* amorphous InGaZnO4 with 6.9 OH per nm², reaction O-H* + GaCl3 → O-GaCl2* + HCl (first ligand exchange), 1.16 nm² cell: transition-state theory on RPBE//r2SCAN+rVV10 (remark: r2SCAN+rVV10 missed its lab check on barriers; one patch of a glass that a learned potential made) log10(kf/s⁻¹) at 100 °C starting from the adsorbed pre-reaction complex -3.3, log10(kf/s⁻¹) at 200 °C starting from the adsorbed pre-reaction complex 0.1, log10(kf/s⁻¹) at 300 °C starting from the adsorbed pre-reaction complex 2.3, log10(kf/s⁻¹) at 400 °C starting from the adsorbed pre-reaction complex 3.8
* amorphous SiO2 with 4.1 OH/nm², reaction O-H* + O-Fe(iPr-amd)* → (O)2Fe* + HiPr-amd (later ligand exchange; following O-H* + Fe(iPr-amd)2 → O-Fe(iPr-amd)* + HiPr-amd; the grafted Fe is bonded to one O of the surface; iPr-amd = N,N'-diisopropylacetamidinato), 1.45 nm² slab cell: transition-state theory on HSE06-D3(BJ)//r2SCAN+rVV10 (remark: r2SCAN+rVV10 missed its lab check on barriers; a lower path may exist; may be largely strain; one patch of a glass that a learned potential made; the products lie above the transition state) common logarithm of the reaction rate constant over the barrier (s⁻¹) at T = 100 °C 11.7, common logarithm of the reaction rate constant over the barrier (s⁻¹) at T = 200 °C 11.9, common logarithm of the reaction rate constant over the barrier (s⁻¹) at T = 300 °C 12.0, common logarithm of the reaction rate constant over the barrier (s⁻¹) at T = 400 °C 12.1
* bare silicon (001) wafer surface, 2×1 reconstructed, reaction B2H6(g) → BH3* + BH3* (dissociative adsorption; the two halves go to opposite ends of two neighbouring dimers) at whichever two nearby dimer atoms give the lowest path (bare Si and bare Si), 2.36 nm² slab cell: transition-state theory on RPBE//r2SCAN+rVV10 (remark: r2SCAN+rVV10 missed its lab check on barriers) log10 of the rate constant in s⁻¹ from an intermediate at 800 °C 10.1, log10 of the rate constant in s⁻¹ from an intermediate at 1000 °C 10.6
* β-Si3N4(0001) with 6.0 NH2 and 6.0 NH per nm², reaction N-H* + Zr(MeCp)2Me(OMe) → N-Zr(MeCp)2(OMe)* + CH4 (first ligand exchange), 1.50 nm² cell: transition-state theory on r2SCAN+rVV10 (remark: this method missed its lab check on barriers) log10(kf/s⁻¹) at 100 °C starting from the adsorbed pre-reaction complex -7.7, log10(kf/s⁻¹) at 200 °C starting from the adsorbed pre-reaction complex -3.5, log10(kf/s⁻¹) at 300 °C starting from the adsorbed pre-reaction complex -0.7, log10(kf/s⁻¹) at 400 °C starting from the adsorbed pre-reaction complex 1.2
* AlAs(110) (clean surface), reaction Te(C2H5)2(g) → TeC2H5* + C2H5* (dissociative adsorption; TeC2H5 goes to the As atom and C2H5 to the Al atom) at two bonded surface atoms (bare Al and bare As), periodic cell with a 1.36 nm² cross section: transition-state theory on rev-vdW-DF2//r2SCAN+rVV10 (remark: r2SCAN+rVV10 missed its lab check on barriers) log10(kf/s⁻¹) at 400 °C starting from the adsorbed pre-reaction complex 3.0, log10(kf/s⁻¹) at 550 °C starting from the adsorbed pre-reaction complex 4.9, log10(kf/s⁻¹) at 700 °C starting from the adsorbed pre-reaction complex 6.3
* H-terminated Ge(100)-(2×1) with one H per dimer atom, reaction Ge-H* + SiH2Cl2 → Ge-Cl* + SiH3Cl (ligand's swap with surface hydrogen), 1.28 nm² slab cell: transition-state theory on r2SCAN+rVV10 (remark: not checked against measurements) lg(k/s⁻¹), adsorbed state → TS, at 300 °C 0.7, lg(k/s⁻¹), adsorbed state → TS, at 400 °C 2.5
* bare amorphous Al2O3, ligand transfer O* + COF2 → O-COF* + F*, which hands F to a top Al atom (originally bonded to 3 O), 1.11 nm² cell: transition-state theory on HSE06-D3(BJ)//r2SCAN+rVV10 (remark: not checked against measurements; a higher saddle may lie on the way; one patch of a glass that a learned potential made; the saddle covers only a later part of the step) log10 of the rate coefficient in s⁻¹ for crossing the activation barrier from the adsorbed state, 150 °C 7.4, log10 of the rate coefficient in s⁻¹ for crossing the activation barrier from the adsorbed state, 250 °C 8.3, log10 of the rate coefficient in s⁻¹ for crossing the activation barrier from the adsorbed state, 350 °C 9.0
* clean wurtzite ZnO(10-10) surface, ligand transfer O* + GeF4 → O-GeF3* + F*, which hands F to a top Zn atom (originally bonded to 3 O), lateral cell area of 1.34 nm²: transition-state theory on RPBE//r2SCAN+rVV10 (remark: not checked against measurements; a higher saddle may lie on the way; the saddle covers only a later part of the step) log10 of the rate coefficient in s⁻¹ for crossing the activation barrier from the adsorbed state, 150 °C 3.5, log10 of the rate coefficient in s⁻¹ for crossing the activation barrier from the adsorbed state, 250 °C 5.1, log10 of the rate coefficient in s⁻¹ for crossing the activation barrier from the adsorbed state, 350 °C 6.2
* ZnF2(110) with one added ZnF2 unit, ligand transfer F* + BCl3 → Cl* + BFCl2, which hands Cl to the added Zn atom (originally bonded to 5 F), 1.65 nm² cell: transition-state theory on HSE06-D3(BJ)//r2SCAN+rVV10 (remark: r2SCAN+rVV10 missed its lab check on barriers; the products lie above the transition state) log10 of the rate coefficient in s⁻¹ for crossing the activation barrier from the adsorbed state, 150 °C 11.1, log10 of the rate coefficient in s⁻¹ for crossing the activation barrier from the adsorbed state, 250 °C 11.5, log10 of the rate coefficient in s⁻¹ for crossing the activation barrier from the adsorbed state, 350 °C 11.8
* hydrogen-terminated InN(0001) surface, reaction AlCH3(g) + H* → AlH(CH3)* (insertion in a surface bond) at a surface In atom, 3/4 ML H, 1.30 nm² supercell: transition-state theory on HSE06-D3(BJ)//r2SCAN+rVV10 (remark: not checked against measurements; a carrier lies partly on the slab's underside; its electronic state is in doubt) lg(k/s⁻¹), adsorbed state → TS, at 400 °C 9.5, lg(k/s⁻¹), adsorbed state → TS, at 550 °C 10.3, lg(k/s⁻¹), adsorbed state → TS, at 700 °C 10.8
* otherwise adsorbate-free GaAs(110) slab with an applied in-plane strain of +3.0%, reaction H* + H* → H2(g) (recombinative desorption) at two bonded surface atoms (Ga-H and As-H), 1.44 nm² slab cell: transition-state theory on ωB97M-V//r2SCAN+rVV10 (remark: r2SCAN+rVV10 missed its lab check on barriers; a higher saddle may lie on the way) common logarithm of the reaction rate constant over the barrier (s⁻¹) at T = 400 °C 1.1, common logarithm of the reaction rate constant over the barrier (s⁻¹) at T = 550 °C 3.3, common logarithm of the reaction rate constant over the barrier (s⁻¹) at T = 700 °C 4.8
* AlN(10-10) with NH2 on every surface Al and H on every surface N, one per atom, reaction N-AlMe(OiPr)* + N2H4 → N-Al(OiPr)(NHNH2)* + CH4 (co-reactant's ligand exchange; following N-H* + AlMe2(OiPr) → N-AlMe(OiPr)* + CH4; the grafted Al is bonded to one N and one NH2 of the surface), 0.93 nm² slab cell: transition-state theory on rev-vdW-DF2//r2SCAN+rVV10 (remark: r2SCAN+rVV10 missed its lab check on barriers; a higher saddle may lie on the way; a lower path may exist) lg(k/s⁻¹), adsorbed state → TS, at 300 °C -0.4, lg(k/s⁻¹), adsorbed state → TS, at 400 °C 1.6
* amorphous Si2N2O with 1.7 NH2, 3.4 OH and 3.4 NH per nm², etch step (*NH)(*O)SiF2 + HCl(g) → (*O)SiClF2···*NH2 (HCl adding across the Si-N back bond; once the site has reacted with 1 HF), at the Si that starts bonded to F at 1.58, F at 1.60, O at 1.62 and N at 1.68 Å, 1.18 nm² cell: transition-state theory on RPBE//r2SCAN+rVV10 (remark: r2SCAN+rVV10 missed its lab check on barriers; a higher saddle may lie on the way; a proton is already shared or passed in the adsorbed state; its edge-sharing tetrahedra may be unusually reactive; one patch of a glass that a learned potential made; one site of one small amorphous model; other bonds change too; the saddle covers only a later part of the step; the surface is metastable, as it has a lower form) log₁₀[k(25 °C)/s⁻¹] for reaction from the adsorbed complex -2.2, log₁₀[k(250 °C)/s⁻¹] for reaction from the adsorbed complex 4.1, log₁₀[k(600 °C)/s⁻¹] for reaction from the adsorbed complex 7.5
* Ge-terminated Si(001)-2×1, otherwise clean, reaction SbH* → Sb* + H* (decomposition of an adsorbed fragment; the group's H moves to a surface Ge atom that is two bonds from its site) bridging the two atoms of one dimer (Ge and Ge), periodic cell with a 2.36 nm² cross section: transition-state theory on RPBE//r2SCAN+rVV10 (remark: r2SCAN+rVV10 missed its lab check on barriers; a spin crossing wasn't calculated; the path was followed in a higher electronic state) decadic logarithm of the unimolecular rate constant in s⁻¹ for barrier crossing at 400 °C 7.5, decadic logarithm of the unimolecular rate constant in s⁻¹ for barrier crossing at 600 °C 8.7, decadic logarithm of the unimolecular rate constant in s⁻¹ for barrier crossing at 800 °C 9.5, decadic logarithm of the unimolecular rate constant in s⁻¹ for barrier crossing at 1000 °C 10.1
* otherwise clean GaSb(110), reaction Al(CH3)2* → AlCH3* + CH3* (decomposition of an adsorbed fragment; the group's CH3 moves to a surface Ga atom that is bonded to its site, and its Al atom bonds to a surface Ga atom that is bonded to its site) at two bonded surface atoms (Ga-CH3 and Sb-Al(CH3)2), 1.58 nm² cell: transition-state theory on HSE06-D3(BJ)//r2SCAN+rVV10 (remark: r2SCAN+rVV10 missed its lab check on barriers; the surface rearranged as it relaxed) decadic logarithm of the kinetic constant in 1/s from the starting configuration of the reaction path at 400 °C 7.8, decadic logarithm of the kinetic constant in 1/s from the starting configuration of the reaction path at 550 °C 8.6, decadic logarithm of the kinetic constant in 1/s from the starting configuration of the reaction path at 700 °C 9.2
* hydroxylated monoclinic HfO2(-111), with 2.3 terminal OH and 2.3 bridging OH per nm², reaction O-H* + AlMeCl2 → O-AlCl2* + CH4 (first ligand exchange), periodic cell with a 1.31 nm² cross section: transition-state theory on RPBE//r2SCAN+rVV10 (remark: r2SCAN+rVV10 missed its lab check on barriers; a barrierless path may exist) log10(kf/s⁻¹) at 100 °C starting from the adsorbed pre-reaction complex 3.1, log10(kf/s⁻¹) at 200 °C starting from the adsorbed pre-reaction complex 5.1, log10(kf/s⁻¹) at 300 °C starting from the adsorbed pre-reaction complex 6.4, log10(kf/s⁻¹) at 400 °C starting from the adsorbed pre-reaction complex 7.3